{"compound": "(100)-oriented Pd3AuIn surface", "space_group": "Cmcm, No. 63", "system": "film thickness 6.9 Å", "method": "r2SCAN", "mean nearest-neighbor separation [Å]": 2.744, "film thickness measured between the outermost atomic centers [Å]": 4.698, "minimum distance between any two atoms [Å]": 2.687}
{"compound": "(110)-oriented Ru2NiCu surface", "space_group": "P4/mmm, No. 123", "system": "film thickness 9.0 Å", "method": "r2SCAN", "mean nearest-neighbor separation [Å]": 2.501, "film thickness measured between the outermost atomic centers [Å]": 7.178, "minimum distance between any two atoms [Å]": 2.460}
{"compound": "(110)-oriented BaLa3 surface", "space_group": "P4/mmm, No. 123", "system": "film thickness 5.2 Å", "method": "r2SCAN", "mean nearest-neighbor separation [Å]": 3.611, "film thickness measured between the outermost atomic centers [Å]": 3.626, "minimum distance between any two atoms [Å]": 3.360}
{"compound": "Ag2HfCl6", "space_group": "P-31m, No. 162", "system": "atomically thin sheet, 1 layer thick", "method": "HSE06+D3", "mean nearest-neighbor separation [Å]": 2.530, "distance between the outermost atomic planes [Å]": 2.872, "length of lattice vector a [Å]": 6.756}
{"compound": "(001)-oriented Sr4Au2N surface", "space_group": "I4/mmm, No. 139", "system": "film thickness 15.7 Å", "method": "r2SCAN", "mean nearest-neighbor separation [Å]": 2.750, "film thickness measured between the outermost atomic centers [Å]": 13.03, "minimum distance between any two atoms [Å]": 2.449}
{"compound": "(100)-oriented MgVGe surface", "space_group": "P4/nmm, No. 129", "system": "film thickness 7.6 Å", "method": "PBEsol", "mean nearest-neighbor separation [Å]": 2.562, "film thickness measured between the outermost atomic centers [Å]": 5.889, "minimum distance between any two atoms [Å]": 2.449}
{"compound": "Mo2S3Se", "space_group": "Pmc21, No. 26", "system": "atomically thin sheet, 3L", "method": "HSE06+D3", "mean nearest-neighbor separation [Å]": 2.400, "distance between the outermost atomic planes [Å]": 15.99, "mean interlayer d-spacing [Å]": 6.367}
{"compound": "(010)-oriented HgZn2Te3 surface", "space_group": "Imm2, No. 44", "system": "film thickness 6.6 Å", "method": "HSE06", "mean nearest-neighbor separation [Å]": 2.649, "film thickness measured between the outermost atomic centers [Å]": 4.958, "minimum distance between any two atoms [Å]": 2.611}
{"compound": "(10-10)-oriented CoPd surface", "space_group": "P-3m1, No. 164", "system": "film thickness 4.6 Å", "method": "r2SCAN", "mean nearest-neighbor separation [Å]": 2.440, "film thickness measured between the outermost atomic centers [Å]": 3.908, "minimum distance between any two atoms [Å]": 2.341}
{"compound": "(110)-oriented V3Rh2Pt surface", "space_group": "P4/mmm, No. 123", "system": "film thickness 5.7 Å", "method": "r2SCAN", "mean nearest-neighbor separation [Å]": 2.574, "film thickness measured between the outermost atomic centers [Å]": 3.759, "minimum distance between any two atoms [Å]": 2.504}
{"compound": "(100)-oriented Gd2Te3 surface", "space_group": "Pnma, No. 62", "system": "film thickness 17.9 Å", "method": "PBEsol", "mean nearest-neighbor separation [Å]": 3.042, "film thickness measured between the outermost atomic centers [Å]": 17.62, "minimum distance between any two atoms [Å]": 2.937}
{"compound": "La6IrSn2", "space_group": "P-62m", "system": "(10-10) surface, 7.3 Å film", "method": "r2SCAN", "mean nearest-neighbor separation [Å]": 3.062, "film thickness measured between the outermost atomic centers [Å]": 6.117, "minimum distance between any two atoms [Å]": 2.943}
{"compound": "HfZr2TiN4", "space_group": "P3m1", "system": "(11-20) surface, 7.7 Å film", "method": "r2SCAN", "mean nearest-neighbor separation [Å]": 2.112, "film thickness measured between the outermost atomic centers [Å]": 6.266, "minimum distance between any two atoms [Å]": 1.967}
{"compound": "(10-10)-oriented CoAl5 surface", "space_group": "P-3m1, No. 164", "system": "film thickness 9.7 Å", "method": "r2SCAN", "mean nearest-neighbor separation [Å]": 2.576, "film thickness measured between the outermost atomic centers [Å]": 9.454, "minimum distance between any two atoms [Å]": 2.362}
{"compound": "monoclinic ZrO2", "space_group": "P21/c", "system": "(001) surface, 10.4 Å film", "method": "PBEsol", "mean nearest-neighbor separation [Å]": 2.019, "film thickness measured between the outermost atomic centers [Å]": 9.969, "minimum distance between any two atoms [Å]": 1.966}
{"compound": "Pt3TeS2Se3", "space_group": "Cm, No. 8", "system": "atomically thin sheet, 1 layer thick", "method": "r2SCAN+D3(BJ)", "mean nearest-neighbor separation [Å]": 2.466, "distance between the outermost atomic planes [Å]": 2.873, "length of lattice vector a [Å]": 3.675, "b-axis lattice constant [Å]": 19.10}
{"compound": "(11-20)-oriented In4PAsSb2 surface", "space_group": "P3m1, No. 156", "system": "film thickness 4.4 Å", "method": "r2SCAN", "mean nearest-neighbor separation [Å]": 2.627, "film thickness measured between the outermost atomic centers [Å]": 3.121, "minimum distance between any two atoms [Å]": 2.491}
{"compound": "(100)-oriented SrZnOTe surface", "space_group": "Cmc21, No. 36", "system": "film thickness 4.2 Å", "method": "HSE06", "mean nearest-neighbor separation [Å]": 2.218, "film thickness measured between the outermost atomic centers [Å]": 4.613, "minimum distance between any two atoms [Å]": 1.865}
{"compound": "(101)-oriented Ta5RhPt4 surface", "space_group": "P4/mmm, No. 123", "system": "film thickness 11.1 Å", "method": "r2SCAN", "mean nearest-neighbor separation [Å]": 2.733, "film thickness measured between the outermost atomic centers [Å]": 10.77, "minimum distance between any two atoms [Å]": 2.631}
{"compound": "(100)-oriented Sc4SbTe3 surface", "space_group": "I4/mmm, No. 139", "system": "film thickness 5.8 Å", "method": "r2SCAN", "mean nearest-neighbor separation [Å]": 2.892, "film thickness measured between the outermost atomic centers [Å]": 3.543, "minimum distance between any two atoms [Å]": 2.865}
{"compound": "HgTeCl", "space_group": "P-1, No. 2", "system": "atomically thin sheet, 4L", "method": "r2SCAN+D3(BJ)", "mean nearest-neighbor separation [Å]": 2.620, "distance between the outermost atomic planes [Å]": 20.54, "mean interlayer d-spacing [Å]": 5.763}
{"compound": "YAu4Sn", "space_group": "P4/mmm", "system": "(101) surface, 13.5 Å film", "method": "r2SCAN", "mean nearest-neighbor separation [Å]": 2.898, "film thickness measured between the outermost atomic centers [Å]": 12.13, "minimum distance between any two atoms [Å]": 2.857}
{"compound": "(010)-oriented AuCoS2 surface", "space_group": "P2/c, No. 13", "system": "film thickness 16.6 Å", "method": "r2SCAN", "mean nearest-neighbor separation [Å]": 2.235, "film thickness measured between the outermost atomic centers [Å]": 15.06, "minimum distance between any two atoms [Å]": 2.118}
{"compound": "Nb4V2C3", "space_group": "P31m", "system": "(10-10) surface, 13.7 Å film", "method": "r2SCAN", "mean nearest-neighbor separation [Å]": 2.070, "film thickness measured between the outermost atomic centers [Å]": 12.22, "minimum distance between any two atoms [Å]": 1.953}
{"compound": "CaZn2GaSi", "system": "(100)-cut slab, roughly 8 angstroms thick, using the ordered phase's crystallographic axes, outermost calcium atoms replaced by lanthanum", "method": "PBEsol", "mean nearest-neighbor separation [Å]": 2.634, "distance between the outermost atomic planes [Å]": 6.436, "nearest-neighbour distance from a substitution site to the rest of the slab [Å]": 3.160}
{"compound": "Zr2NbAg", "space_group": "P4/mmm", "system": "(110) surface, 7.2 Å film", "method": "r2SCAN", "mean nearest-neighbor separation [Å]": 2.878, "film thickness measured between the outermost atomic centers [Å]": 4.777, "minimum distance between any two atoms [Å]": 2.828}
{"compound": "(100)-oriented MoMn2B4 surface", "space_group": "Immm, No. 71", "system": "film thickness 7.5 Å", "method": "PBEsol", "mean nearest-neighbor separation [Å]": 1.934, "film thickness measured between the outermost atomic centers [Å]": 6.028, "minimum distance between any two atoms [Å]": 1.706}
{"compound": "HfTe", "system": "(11-20)-cut slab, roughly 7 Å in thickness, outermost Te sites occupied by Se", "method": "PBEsol", "mean nearest-neighbor separation [Å]": 2.738, "distance between the outermost atomic planes [Å]": 5.565, "nearest-neighbour distance from a substitution site to the rest of the slab [Å]": 2.663}
{"compound": "Cs2Sb", "space_group": "Pnma", "system": "(100) surface, 16.0 Å film", "method": "r2SCAN", "mean nearest-neighbor separation [Å]": 3.502, "film thickness measured between the outermost atomic centers [Å]": 15.23, "minimum distance between any two atoms [Å]": 2.929}
{"compound": "(100)-oriented La2NiGaSi2 surface", "space_group": "Imm2, No. 44", "system": "film thickness 6.2 Å", "method": "r2SCAN", "mean nearest-neighbor separation [Å]": 2.624, "film thickness measured between the outermost atomic centers [Å]": 4.539, "minimum distance between any two atoms [Å]": 2.337}
{"compound": "MgCd3SeTe3", "space_group": "P3m1", "system": "(11-20) surface, 9.0 Å film", "method": "HSE06", "mean nearest-neighbor separation [Å]": 2.708, "film thickness measured between the outermost atomic centers [Å]": 7.461, "minimum distance between any two atoms [Å]": 2.576}
{"compound": "CmPd3", "system": "(111)-cut slab, thickness ≈ 7 Å, Hf substituted for the outermost Cm", "method": "PBEsol", "mean nearest-neighbor separation [Å]": 2.780, "distance between the outermost atomic planes [Å]": 4.561, "nearest-neighbour distance from a substitution site to the rest of the slab [Å]": 2.720}